First-principles data

AlH(iPr-amd) adsorbed on Al-terminated NiAl(100), iPr-amd: N,N'-diisopropylacetamidinate by rev-vdW-DF2 → r_max(C–N), adsorbate-internal bonds 1.57 angstrom, Al–H bond length in the adsorbate 1.60 angstrom